compound	symmetry	case	theory	remark	result
NaVO2(IO3)2·H2O	P2_1	-	r2SCAN+rVV10	-	energy cost of exfoliation per unit area (ΔE_exf) 54.0 meV/Å²; E_exfoliation 81 meV/atom; exfoliation energy E_exf with the layer frozen at its bulk geometry 70.2 meV/Å²
ordered Ba0.25Sr0.75O(010) slab	Cmmm	outermost layer Sr2O2, subsurface BaSrO2, from the bulk band edges	HSE06	-	ionization energy 4.52 eV
YF3	P6_3/m	F-site S	r2SCAN with HSE06 band edges	further charges may be stable	unpaired-spin count for q = +3 0.00; unpaired-spin count for q = +2 1; unpaired-spin count for q = +1 2; unpaired-spin count for q = 0 1; unpaired-spin count for q = -1 0.00
DyRh3B2	P6/mmm	(0001) surface, ending in 3 Rh over DyB2	r2SCAN	-	electron work function 4.86 eV
LaZrNi2Ge2(0001) slab	P-3m1	outermost layer Ge, subsurface Ni and, on the other side, outermost layer La, subsurface Ge	r2SCAN	-	avg. surface energy γ_s 1.43 J m⁻²; average isotropic surface stress (positive = tensile) 0.5 N/m
Co4B6O13	I-43m	-	r2SCAN+U	-	d_NN(B–O) 1.47 angstrom; d_NN(Co–O) 1.98 angstrom
pyrochlore Lu2V2O7	Fd-3m	neutral Lu vacancy, Lu-rich	r2SCAN+U	-	formation energy E_f 8.35 eV
HfSiO4	I41/amd	N on O's site next to interstitial H	r2SCAN	N_O–H_i(-2) is lower with its parts further apart	binding energy E_b ((N_O–H_i)^{-2} from N_O^{-1} + H_i^{-1}, > 0 is attractive) -0.47 eV
Cu4TiSe4(001) slab	I-42m	outermost layer a half layer of Cu, subsurface 2 Se	r2SCAN	-	isotropic part of the surface stress tensor (positive for tension) -0.1 N/m
BaCa2Si3O9	P-1	P on Si's site, site 2i at 0.23 0.74 0.48	HSE06	-	(-1/+1) level relative to the valence band maximum 4.79 eV; (-1/+1) level's depth below the conduction band minimum 1.72 eV
AgInS2	R-3m	Sn on In's site, in the growth that favours it most	r2SCAN with HSE06 band edges	further charges may be stable	defect formation energy ΔH_D,q (q = +1, E_F = E_V) -0.59 eV
FeVO4	Cmcm	(010) surface, ending in half a plane of Fe over 2 O, from the bulk band edges	HSE06	-	electron affinity χ 5.83 eV
P4ON6	Pnnm	vacancy on the O sublattice	HSE06	further charges may be stable	(0/+2) level relative to the valence band maximum 1.22 eV; (0/+2) level's depth below the conduction band minimum 4.80 eV; acceptor ionization energy (-1/0) 4.16 eV; (-1/0) level's depth below the conduction band minimum 1.86 eV; (-2/-1) level relative to the valence band maximum 4.33 eV; (-2/-1) level's depth below the conduction band minimum 1.69 eV
quartz (SiO2)	P3_221	vacancy on the Si sublattice adjacent to an interstitial H atom	HSE06	-	total magnetisation (charge state +1) 2 μ_B; total magnetisation (charge state 0) 1 μ_B; total magnetisation (charge state -2) 1 μ_B
HfO2	Pca21	Ta on Hf's site next to Y on Hf's site	r2SCAN	some electrons of Ta_Hf–Y_Hf(-3) may be the host's own	(-3/-1) level relative to the valence band maximum 4.50 eV
BaMg2Pt2(001) slab	I4/mmm	outermost layer a half layer of Ba, subsurface Pt	r2SCAN	-	isotropic part of the surface stress tensor (positive for tension) 0.0 N/m